DFT results

We ran transition-state theory on r2SCAN+rVV10 on the reaction O-H* + SiMe2(nBu)(NMe2) → O-SiMe2(nBu)* + HNMe2 (SiMe2(nBu)(NMe2) = butyl(dimethylamino)dimethylsilane) on a-SiO2 (4.1 OH/nm²) (supercell area 1.45 nm², p_gas = 10 Pa) (remark: this method missed its lab check on sticking probabilities; one patch of a glass that a learned potential made; the slab has a lower form; with estimated vibrations) and found that its Arrhenius activation energy for reaction from the adsorbed state (250 °C) is 0.65 eV, its base-10 logarithm of the Arrhenius A factor for reaction from the adsorbed precursor state in s⁻¹ at 250 °C is 11.9, its lg(k/s⁻¹) for the reaction starting from the adsorbed state, 250 °C is 5.5, its log10 of the backward rate constant (s⁻¹) at 250 °C is 6.5 and its log10 γ (γ = reaction probability per collision) at 250 °C is -3.1.

When 4H-SiC:As (P63mc, 0.781% of Si sites, [As] = 3.8×10²⁰ cm⁻³) (neutral dopant in a periodic supercell, quasi-cubic site with 4 C neighbors, undoped r2SCAN lattice parameters, 3m site symmetry, without SOC) is calculated with LAK on r2SCAN geometries (remark: not checked against measurements; another form is close in energy, and other methods may prefer it), the free-electron-to-donor ratio n/ND is 1.